{"compound": "La-Sc-Ni-Pt compound La3ScNi3Pt", "space_group": "Pmm2", "method": "r²SCAN", "V/N [Å^3/atom]": 22.0}